Cl2 Co1 O2 Pb2 (I4/mmm)
functional: r2SCAN+rVV10
density: 7.559 g/cm³
mean distance to the nearest neighbour: 2.389 Å
lattice constant a: 4.058 Å
lattice constant c: 15.38 Å
mean distance from the Pb site to its 4 nearest neighbours: 2.616 Å

Pd7Al (P-1)
functional: DFT-r2SCAN
density: 10.90 g/cm³
mean distance to the nearest neighbour: 2.708 Å
lattice constant a: 4.757 Å
lattice constant b: 4.757 Å
lattice constant c: 5.520 Å
mean distance from the Pd site to its 12 nearest neighbours: 2.752 Å

O4 Pb2 Ti1 (I4/mmm)
functional: DFT-HSE06
density: 8.939 g/cm³
mean distance to the nearest neighbour: 2.129 Å
lattice constant a: 3.896 Å
lattice constant c: 12.88 Å
mean distance from the Pb site to its first shell of neighbours: 2.551 Å

Cu4 Pd3 Pt1 (P4/mmm), P4/mmm ordered phase, 50% dissimilar pairs
functional: DFT-r2SCAN
density: 12.03 g/cm³
mean distance to the nearest neighbour: 2.582 Å

C2 Sc3 Y3 (C2/m), C2/m ordered phase, 50% dissimilar pairs
functional: DFT-r2SCAN
density: 3.877 g/cm³
mean distance to the nearest neighbour: 2.350 Å
lattice constant a: 5.955 Å
lattice constant b: 10.91 Å
lattice constant c: 5.902 Å
β of the conventional cell: 108.0 °

ordered AlSb$_{0.6}$As$_{0.4}$ (C2)
functional: DFT-r2SCAN
density: 4.045 g/cm³
mean distance to the nearest neighbour: 2.532 Å
lattice constant a: 13.34 Å
lattice constant b: 5.979 Å
lattice constant c: 9.440 Å
β of the conventional cell: 134.9 °

ordered SnSe$_{0.5}$Te$_{0.5}$ (Pmn2$_{1}$)
functional: r2SCAN+rVV10
density: 6.173 g/cm³
mean distance to the nearest neighbour: 2.848 Å
lattice constant a: 4.268 Å
lattice constant b: 11.84 Å
mean distance from the Sn site to its 3 nearest neighbours: 2.871 Å

L12 VPd$_{3}$, ε_[001] = +1.5%, uniaxial
functional: DFT-r2SCAN
density: 10.51 g/cm³
mean distance to the nearest neighbour: 2.726 Å
shortest distance from Pd to its first shell of neighbours: 2.726 Å
longest distance from Pd to its first shell of neighbours: 2.754 Å
mean transverse strain: -0.557 %

MoNi4 (R-3m)
functional: DFT-r2SCAN
density: 9.347 g/cm³
mean distance to the nearest neighbour: 2.482 Å
lattice constant a: 2.568 Å
lattice constant c: 30.87 Å
mean distance from the Ni site to its 12 nearest neighbours: 2.539 Å

Mg2AgO6I (R3), R3 order with 62% unlike pairs
functional: DFT-r2SCAN
density: 5.247 g/cm³
mean distance to the nearest neighbour: 1.969 Å
lattice constant a: 5.311 Å
lattice constant c: 29.49 Å

As1 F1 Mg1 O4 Pb1 (C2/c)
functional: DFT-HSE06
density: 6.027 g/cm³
mean distance to the nearest neighbour: 1.851 Å
lattice constant a: 6.937 Å
lattice constant b: 9.265 Å
lattice constant c: 7.272 Å
β of the conventional cell: 113.3 °

In3 Se1 (Imm2)
functional: DFT-r2SCAN
density: 6.414 g/cm³
mean distance to the nearest neighbour: 2.847 Å
lattice constant a: 4.112 Å
lattice constant b: 11.33 Å
lattice constant c: 4.704 Å
mean distance from the Se site to its 10 nearest neighbours: 3.400 Å